Computed values

Co2AgNi5 in P2, +1.5% biaxial strain parallel to (001), zero out-of-plane strain
functional: r2SCAN
net magnetization: 0.89 μ_B/atom

CrMnAs2 in Pmn21
functional: r2SCAN
net magnetization: 1.04 μ_B/atom

1T-VTe2 in P-3m1, +3% biaxial strain in the (0001) plane, other dimensions held
functional: r2SCAN+rVV10
net magnetization: 0.44 μ_B/atom

BaLaFeTaO6 in Cm, on the lattice of BaLaFeBiO6
functional: PBEsol
net magnetization: 0.40 μ_B/atom

Lu3Fe2Co6Ni in R-3m, in the unit cell of Y3Fe2Co6Ni
functional: r2SCAN
net magnetization: 1.12 μ_B/atom

CoO in F-43m, spin arrangement: tetrahedral
functional: PBEsol
remark: doubtful
net magnetization: 0.00 μ_B/atom

CrPtNi6 in P4/mmm
functional: PBEsol
net magnetization: 0.00 μ_B/atom

CsK2MnSe4 in I-42m, 120° spin spiral
functional: PBEsol
net magnetization: 0.00 μ_B/atom

Ba2SrV3O9 in P1
functional: PBE+U
net magnetization: 0.20 μ_B/atom

Fe2Ni9As in P4/mmm, at 2.5 GPa
functional: PBEsol
net magnetization: 0.84 μ_B/atom

SrCrF4 in I4/mcm, spins alternating (101) planes
functional: PBEsol+U
net magnetization: 0.00 μ_B/atom

Mg6MnAs2 in P3
functional: HSE06
net magnetization: 0.48 μ_B/atom